Calculated properties

single Pb atom on freestanding 1T-PtS₂ monolayer with one S vacancy in the top S layer, where it lands from below by r2SCAN+rVV10 → Bader charge of Pb 1.01 e, Hirshfeld magnetic moment of Pb 0.00 μB, N↑ − N↓ 0.0 μB, shortest lead–sulfur distance 2.65 Å, shortest lead–platinum distance 2.92 Å